[WC] dinickel boride (1 0 1) surface [I4/mcm], film 8.0 angstroms in thickness (remark: doubtful: it includes the strain energy of another functional's geometry): surface formation energy = 2.60 J m⁻²
[MACE-MPA-0 (machine-learned potential)] titanium niobium oxide (TiNbO4) [P2_1/c], (0 0 1) face, film 10.2 angstroms in thickness: surface formation energy = 0.70 J m⁻²
[MACE-MPA-0 (machine-learned potential)] CaAg intermetallic [Cmcm], (0 0 1) face, film 9.4 angstroms in thickness: surface formation energy = 0.59 J m⁻²
[DFT (LDA)] indium gallium oxide (InGaO3) [R-3], (0001) face, film 4.7 angstroms in thickness (remark: doubtful: it includes the strain energy of another functional's geometry): surface formation energy = 1.45 J m⁻²
[DFT (r2SCAN)] VTl2CS (11-20) surface [P-6m2], film 5.2 angstroms in thickness (remark: doubtful: it includes the strain energy of another functional's geometry): surface formation energy = 0.55 J m⁻²
[r2SCAN+rVV10] MgPt2Al intermetallic [P2_1], (0 0 1) face, film 14.9 angstroms in thickness (remark: doubtful: it includes the strain energy of another functional's geometry): surface formation energy = 1.48 J m⁻²
[DFT (LDA)] tetragonal YOCl [P4/nmm], (100) surface, 3.9 Å film (remark: doubtful: it includes the strain energy of another functional's geometry): surface formation energy = 0.69 J m⁻²
[PET-OMAD-S+D3(BJ) (machine-learned potential)] ordered Na0.5Li0.5Cl (1 1 0) surface [P4/mmm], film 8.1 angstroms in thickness: surface formation energy = 0.33 J m⁻²